Simulation summary

Within r2SCAN+rVV10, the reaction S (adatom) + Si (top layer) → S (top layer) + Si (adatom) (an adatom's exchange into the top layer) on clean Si(001)-(2×1) under +3.0% biaxial strain (2.51 nm² cell) (remark: a bare dimer is flat rather than buckled in some state; a structure isn't fully relaxed; on this stretched face a flat dimer may be lower) is found to have a ΔE_ZPE of the barrier from an intermediate of -0.05 eV.
Within r2SCAN+rVV10, the reaction O-H* + O-Sn(OMe)3* → (O)2Sn(OMe)2* + MeOH (later ligand exchange; following O-H* + Sn(OMe)4 → O-Sn(OMe)3* + MeOH; the grafted Sn is bonded to one O and one OH of the surface) on non-crystalline SiO2 bearing 4.1 surface OH groups per nm² (1.45 nm² cell) (remark: one patch of a glass that a learned potential made) is found to have a zero-point correction to the activation barrier of -0.09 eV and a ΔZPE of the reaction to the separated products of -0.06 eV.
The reaction AsH2C(CH3)3(g) → AsHC(CH3)3* + H* (dissociative adsorption; AsHC(CH3)3 goes to the Ge atom and H to the Sn atom) at neighbouring atoms of two dimers in one row (bare Ge and bare Sn) on unpassivated, adsorbate-free Ge(001) surface, 2×1 (2.56 nm² cell) was studied in r2SCAN+rVV10, where its zero-point energy correction to the activation energy from the adsorbed state equals -0.11 eV, its ZPE correction to the apparent activation barrier, measured from the separated reactants equals -0.08 eV, its zero-point energy correction to the adsorption energy before reaction equals 0.02 eV and its zero-point correction to ΔE_rxn, from the separated reactants to the product equals -0.03 eV.
The reaction SiH2(g) + H* → SiH3* (insertion in a surface bond) at a surface N atom on InN(000-1):H (H on three top atoms in four, 1.30 nm² cell) was studied in r2SCAN+rVV10, where its zero-point energy correction to the activation energy from the adsorbed state equals -0.19 eV.
Within r2SCAN+rVV10, the etch step (*N)Si(OH)3 + H2O(g) → *NH + Si(OH)4(g) (H2O breaking the last Si-N back bond, with a neighbouring group of the surface as the proton's relay; once the site has reacted with 2 H2O) on NH2/NH-terminated β-Si3N4(0001) (6.0 NH2/nm², 6.0 NH/nm²) (1.50 nm² cell) is found to have a ZPE correction to the activation energy from the adsorbed state of -0.18 eV, a change in zero-point energy from the separated reactants to the transition state of -0.07 eV, a ZPE correction to the reactant adsorption energy of 0.11 eV and a zero-point vibrational energy (ZPVE) correction to the reaction energy, with reactants and products at infinite separation of 0.02 eV.
Within r2SCAN+rVV10, the reaction As (adatom) + P (top layer) → As (top layer) + P (adatom) (an adatom's exchange into the top layer) on InP(110) surface without adsorbates (1.47 nm² cell) is found to have a zero-point correction to the activation barrier of -0.01 eV.
Within r2SCAN+rVV10, the etch step (*Ge)(*GeH)GeF2 → the surface without it + GeF2(g) (GeF2 leaving; once the site has reacted with 1 HF) on Ge(110), with one H on each top Ge atom (1.36 nm² cell) is found to have a zero-point correction to the activation barrier of -0.05 eV and a ΔZPE of reaction to the separated products of -0.06 eV.
Within r2SCAN+rVV10, the reaction C2H4(g) → C2H4* (addition to dangling bonds; one C atom bonds to each site) at the two atoms of one dimer (bare C and bare C) on 2×1-reconstructed diamond(001) surface, otherwise fully H-terminated (1.01 nm² cell) is found to have a zero-point energy correction to the activation energy from the adsorbed state of -0.02 eV, a ZPE correction to the apparent activation barrier, measured from the separated reactants of 0.02 eV, a zero-point energy correction to the adsorption energy before reaction of 0.03 eV and a zero-point correction to ΔE_rxn, from the separated reactants to the product of 0.19 eV.
Within r2SCAN+rVV10, the reaction SiH4(g) → SiH3* + H* (dissociative adsorption) at the two atoms of one dimer (bare As and bare As) on clean InAs(001) with the β2(2×4) reconstruction (the dimer is a top one, 2.96 nm² cell) is found to have a zero-point energy correction to the activation energy from the adsorbed state of -0.08 eV, a ZPE correction to the apparent activation barrier, measured from the separated reactants of -0.05 eV, a zero-point energy correction to the adsorption energy before reaction of 0.03 eV and a zero-point correction to ΔE_rxn, from the separated reactants to the product of 0.03 eV.
Within r2SCAN+rVV10, the etch step (*Si)SiBr3 + HBr(g) → *SiH + SiBr4(g) (HBr breaking the last Si-Si back bond; once the site has reacted with 2 HBr) on (111) surface of silicon with every outermost atom terminated by a single hydrogen atom (1.15 nm² cell) is found to have a ZPE correction to the activation energy from the adsorbed state of -0.06 eV, a change in zero-point energy from the separated reactants to the transition state of -0.03 eV and a ZPE correction to the reactant adsorption energy of 0.03 eV.
Within r2SCAN+rVV10, the reaction GaCl2* → GaCl* + Cl* (decomposition of an adsorbed fragment; the group's Cl moves to a surface N atom that is two bonds from its site, and its Ga atom bonds to a surface Ga atom that is three or more bonds from its site) at two bonded surface atoms (Ga-H and N-GaCl2) on otherwise adsorbate-free GaN(10-10) surface (1.32 nm² cell) (remark: the surface rearranged as it relaxed) is found to have a zero-point correction to the activation barrier of -0.05 eV and a ZPE(final state) − ZPE(initial state) of 0.00 eV.
Within r2SCAN+rVV10, the reaction Si2H6(g) → SiH3* + SiH3* (dissociative adsorption) at the two atoms of one dimer (bare Ge and bare Ge) on otherwise H-covered Ge0.875Sn0.125(001)-2×1, strained to the lattice of Ge (−1.9%) (2.56 nm² cell) (remark: one random arrangement of the alloy) is found to have a zero-point energy correction to the activation energy from the adsorbed state of 0.02 eV, a ZPE correction to the apparent activation barrier, measured from the separated reactants of 0.04 eV, a zero-point energy correction to the adsorption energy before reaction of 0.02 eV and a zero-point correction to ΔE_rxn, from the separated reactants to the product of 0.04 eV.
The reaction Ti(NMe2)4 → Ti(NMe2)3* + NMe2* (dissociative adsorption) on adsorbate-free GaAs(110) (1.35 nm² cell) was studied in r2SCAN+rVV10 (remark: the saddle covers only a later part of the step; the saddle may be that of another motion), where its zero-point energy correction to the activation energy from the adsorbed state equals -0.03 eV and its ZPE correction to the apparent activation barrier, measured from the separated reactants equals 0.03 eV.
Within r2SCAN+rVV10, the reaction O-H* + WF6 → O-WF5* + HF (first ligand exchange) on wurtzite ZnO(10-10), hydroxylated with 3.0 nm⁻² terminal OH, 3.0 nm⁻² bridging OH and 3.0 nm⁻² H2O (1.34 nm² cell) (remark: other bonds change too) is found to have a zero-point energy correction to the activation energy from the adsorbed state of -0.04 eV, a ZPE correction to the apparent activation barrier, measured from the separated reactants of 0.01 eV, a zero-point energy correction to the adsorption energy before reaction of 0.05 eV and a ZPE contribution to the overall reaction energy, with reactants and products both at infinite separation of -0.10 eV.
Within r2SCAN+rVV10, the etch step (*C)SiF3 + HF(g) → *CH + SiF4(g) (HF breaking the last Si-C back bond; once the site has reacted with 2 HF) on H/4H-SiC(0001) at a coverage of one H on every surface Si site (0.98 nm² cell) (remark: on the hexagonally stacked one of this polytype's two terraces; other bonds change too; the saddle covers only a later part of the step) is found to have a ZPE correction to the activation energy from the adsorbed state of -0.10 eV and a change in zero-point energy from the separated reactants to the transition state of -0.05 eV.
The etch step (*NH)(*O)SiF2 + HCl(g) → (*NH)SiClF2 + *OH (HCl breaking the Si-O back bond; once the site has reacted with 1 HF) on amorphous Si2N2O with 1.7 NH2, 3.4 OH and 3.4 NH per nm² (at the Si that starts bonded to F at 1.58, F at 1.60, O at 1.62 and N at 1.68 Å, whose 1.62 Å bond breaks, 1.18 nm² cell) was studied in r2SCAN+rVV10 (remark: a proton is already shared or passed in the adsorbed state; one patch of a glass that a learned potential made; one site of one small amorphous model; the saddle covers only a later part of the step; the surface is metastable, as it has a lower form), where its ZPE correction to the activation energy from the adsorbed state equals -0.14 eV.
The reaction NH3 → NH2* + H* (dissociative adsorption) on bare monoclinic HfO2(-111) (1.31 nm² cell) was studied in r2SCAN+rVV10, where its zero-point energy correction to the activation barrier from the adsorbed state equals -0.12 eV, its ZPE(TS) − ZPE(separated reactants) equals 0.00 eV, its zero-point energy correction to the adsorption energy before reaction equals 0.12 eV and its zero-point-energy change from the separated reactants to the product equals 0.04 eV.
The reaction O-H* + (O)2SiH2* → (O)3SiH* + H2 (later ligand exchange; following O-H* + SiH2Cl2 → O-SiH2Cl* + HCl and then O-H* + O-SiH2Cl* → (O)2SiH2* + HCl; the grafted Si is bonded to two O of the surface) on α-Al2O3(0001) bearing 15.3 bridging OH per nm² (hydroxylated) (1.37 nm² cell) was studied in r2SCAN+rVV10, where its zero-point correction to the activation barrier equals -0.13 eV and its ΔZPE of the reaction to the separated products equals -0.25 eV.
Within r2SCAN+rVV10, the etch step Br2(g) → Br (on 1 Ge) + Br (on 1 O) (Br2 breaking its Br-Br bond) on bare rutile GeO2(110) (1.07 nm² cell) (remark: may be too low, as electrons may enter the slab's coarsely sampled conduction band; sensitive to the slab's thickness) is found to have a ZPE correction to the activation energy from the adsorbed state of -0.02 eV and a change in zero-point energy from the separated reactants to the transition state of -0.01 eV.
Within r2SCAN+rVV10, the reaction WF6 → WF5* + F* (dissociative adsorption) on adsorbate-free AlN(10-10) (0.93 nm² cell) is found to have a zero-point energy correction to the activation energy from the adsorbed state of -0.02 eV, a ZPE correction to the apparent activation barrier, measured from the separated reactants of -0.01 eV and a zero-point energy correction to the adsorption energy before reaction of 0.01 eV.
The etch step F(g) → F (on the site's own Si), with the surface's Si-Si parted (the first reaction of F• near the Si-Ge dimer bond of (*GeF)(*Si)2SiF) on (100)-(2×1) Si0.5Ge0.5 with one F on each dimer atom (at a site where one Si atom starts bonded to F at 1.59, Si at 2.35, Si at 2.36, Ge at 2.47 Å, 1.22 nm² cell) was studied in r2SCAN+rVV10 (remark: its electronic state is in doubt; one random arrangement of the alloy; the etchant has already bound at the start; the saddle may be that of another motion), where its zero-point correction to the activation barrier (from an intermediate) equals -0.03 eV and its zero-point vibrational energy correction to the TS energy, with separated reactants as the zero of energy equals 0.02 eV.
Within r2SCAN+rVV10, the reaction Ti(NMe2)4 → Ti(NMe2)3* + NMe2* (dissociative adsorption) on unpassivated Al(111) surface (1.10 nm² cell) (remark: crowded by its periodic images; the saddle covers only part of the step; the saddle may be that of another motion) is found to have a zero-point energy correction to the activation energy from the adsorbed state of -0.05 eV and a ZPE correction to the apparent activation barrier, measured from the separated reactants of -0.03 eV.
Within r2SCAN+rVV10, the ligand transfer F* + HI → I* + HF, which hands I to a top Hf atom (originally bonded to 6 F) on HfF4(100) (1.52 nm² cell) is found to have a zero-point correction to the activation barrier from the adsorbed state of -0.06 eV, a zero-point vibrational energy correction to the TS energy, with separated reactants as the zero of energy of 0.00 eV, a zero-point correction to the adsorption energy before reaction of 0.06 eV and a ZPE(separated products) − ZPE(separated reactants) of 0.07 eV.
Within r2SCAN+rVV10, the etch step *AuF + *F → AuF2(g) (the Au is an adatom, and takes F from the terrace) on Au(111) with 3.4 F/nm² on the terrace (1.16 nm² cell) is found to have a zero-point correction to the activation barrier (from an intermediate) of -0.01 eV.